At the r2SCAN+rVV10 with HSE06 band edges level, a trigonal ThCu2P2 (10-11)/hexagonal MoTe2 (0001) stack, lattice match 2 shows a valence band lineup (ThCu2P2 measured from MoTe2) of 0.918 eV and a conduction band lineup (ThCu2P2 measured from MoTe2) of 0.0588 eV.